Calculations on a (V_N + 2H) defect near the interface of Si$_3$N$_4$ on the polar surfaces of GaN (interface 1 between GaN (Ga face, (0001)) and amorphous Si$_3$N$_4$, 1.5 Å into the Si$_3$N$_4$) with r²SCAN (remark: one site in one model; shallow levels aren't counted; the passivant doesn't stay bonded at the defect; the defect moves or rebonds away from this site) yield a stable charge with the Fermi level at the VBM of GaN of 3 e and a stable charge with the Fermi level at the CBM of GaN of -1 e. Calculations on V_N near the interface of coherently strained Al$_{0.5}$Ga$_{0.5}$N on GaN(0001) (0.9 Å into GaN from interface 2, N-polarity (000-1) face of GaN touching Al$_{0.5}$Ga$_{0.5}$N, 1 bonds to Al and 3 to Ga) with TASK (remark: one site in one model; shallow levels aren't counted) yield a stable charge with the Fermi level at the VBM of GaN of 3 e and a stable charge with the Fermi level at the CBM of GaN of -1 e. With HISS, we obtain for a near-interface O_i at the GaN(1-100)/SiO$_2$ interface (distance to interface 1 = 0.5 Å, in a-SiO$_2$, CN(Si) = 2 at q = 0, CN(Si) = 2 at q = -2) (remark: one site in one model; shallow levels aren't counted; the defect moves or rebonds away from this site) a stable charge with the Fermi level at the VBM of GaN of 0.00 e and a stable charge with the Fermi level at the CBM of GaN of -2 e. Calculations on Ca on Ga's site with added H near the interface of Al2O3 on GaN(0001) (at a depth of 3.3 Å in GaN, measured from interface 1 between its Ga face (0001) and Al$_2$O$_3$) with HSE (remark: one site in one model; shallow levels aren't counted; its depth differs with its charge) yield a stable charge with the Fermi level at the VBM of GaN of 2 e and a stable charge with the Fermi level at the CBM of GaN of 0.00 e. Calculations on O-vacancy defect near the interface between Al$_2$SiO$_5$ and GaN(0001) (interface 1 between GaN (Ga face, (0001)) and amorphous Al$_2$SiO$_5$, 0.8 Å into the Al$_2$SiO$_5$) with TASK (remark: one site in one model; shallow levels aren't counted; a lower structure may be missing) yield a stable charge with the Fermi level at the VBM of GaN of 2 e and a stable charge with the Fermi level at the CBM of GaN of 0.00 e.